CdSiAs2(110) on top of CdGeAs2(110) was studied in r2SCAN+rVV10 with HSE06 band edges (remark: not checked against measurements), where its valence band offset (CdSiAs2 relative to CdGeAs2) equals -0.27 eV and its conduction band offset (CdSiAs2 relative to CdGeAs2) equals 0.73 eV.
I-42d AgAlTe2(110) on I-42d CuInTe2(110) was studied in r2SCAN+rVV10 (remark: not checked against measurements), where its valence band offset (AgAlTe2 relative to CuInTe2) equals -0.55 eV and its conduction band offset (AgAlTe2 relative to CuInTe2) equals 0.74 eV.
F-43m AlP(110) on P-4m2 Si3Ge(112) [diamond structure (110)], fit 2 was studied in HSE06 (remark: this method missed its lab check), where its valence band offset (AlP relative to Si3Ge) equals -1.27 eV and its conduction band offset (AlP relative to Si3Ge) equals 0.15 eV.
R-3m Ba3Nb2O8(0001) on P21/c SrBiO3(011) was studied in r2SCAN+rVV10 with HSE06 band edges, where its valence band offset (Ba3Nb2O8 relative to SrBiO3) equals -2.43 eV and its conduction band offset (Ba3Nb2O8 relative to SrBiO3) equals 2.67 eV.
Within r2SCAN+rVV10 with HSE06 band edges, I-42d CuAlTe2(110) on I-42d CdSnP2(110), fit 3 (remark: this method missed its lab check) is found to have a valence band offset (CuAlTe2 relative to CdSnP2) of 0.21 eV and a conduction band offset (CuAlTe2 relative to CdSnP2) of 1.12 eV.
Within r2SCAN+rVV10 with HSE06 band edges, AlInAs2(100) [zincblende (110)] on top of AlInP2(112) [zincblende (110)], fit 4 (remark: not checked against measurements) is found to have a valence band offset (AlInAs2 relative to AlInP2) of 0.59 eV and a conduction band offset (AlInAs2 relative to AlInP2) of -0.19 eV.
hexagonal MoS2(0001) on top of Sr2B2O5(001) was studied in r2SCAN+rVV10 with HSE06 band edges, where its valence band offset (MoS2 relative to Sr2B2O5) equals 0.90 eV and its conduction band offset (MoS2 relative to Sr2B2O5) equals -3.82 eV.
AlInP2(100) [zincblende (110)] on top of IrP3(110) was studied in r2SCAN+rVV10 with HSE06 band edges, where its valence band offset (AlInP2 relative to IrP3) equals -1.53 eV and its conduction band offset (AlInP2 relative to IrP3) equals -0.04 eV.
Within r2SCAN+rVV10 with HSE06 band edges, In4Se3(010) on top of Ag2ZnSiS4(010) is found to have a valence band offset (In4Se3 relative to Ag2ZnSiS4) of 1.32 eV and a conduction band offset (In4Se3 relative to Ag2ZnSiS4) of -1.04 eV.
Rb2Se(111) on top of Si(111) was studied in r2SCAN+rVV10 with HSE06 band edges, where its valence band offset (Rb2Se relative to Si) equals -0.66 eV and its conduction band offset (Rb2Se relative to Si) equals 0.86 eV.
Within r2SCAN+rVV10 with HSE06 band edges, AlInN2(100) [wurtzite (11-20)] on top of CuBSe2(101) is found to have a valence band offset (AlInN2 relative to CuBSe2) of -0.66 eV and a conduction band offset (AlInN2 relative to CuBSe2) of -0.49 eV.
Within r2SCAN+rVV10, ZnSnP2(110) on top of Ga2AsP(100) [zincblende (110)] (remark: not checked against measurements) is found to have a valence band offset (ZnSnP2 relative to Ga2AsP) of -0.10 eV and a conduction band offset (ZnSnP2 relative to Ga2AsP) of -0.20 eV.
Within r2SCAN+rVV10 with HSE06 band edges, NdRhO3(001) on top of LaSF(001) (remark: 4f levels left out) is found to have a valence band offset (NdRhO3 relative to LaSF) of 0.48 eV and a conduction band offset (NdRhO3 relative to LaSF) of 0.39 eV.
InSe(0001) (P-6m2) on top of tetragonal BaTiO3(100) was studied in r2SCAN+rVV10 with HSE06 band edges, where its valence band offset (InSe relative to BaTiO3) equals 1.59 eV and its conduction band offset (InSe relative to BaTiO3) equals -0.59 eV.
Within r2SCAN+rVV10 with HSE06 band edges, Cs2PtC2(10-10) on top of hexagonal GaN(11-20) is found to have a valence band offset (Cs2PtC2 relative to GaN) of 3.42 eV and a conduction band offset (Cs2PtC2 relative to GaN) of 1.73 eV.
Within r2SCAN+rVV10 with HSE06 band edges, SrTiO3(110) on top of ScVO4(101) is found to have a valence band offset (SrTiO3 relative to ScVO4) of 0.33 eV and a conduction band offset (SrTiO3 relative to ScVO4) of -0.47 eV.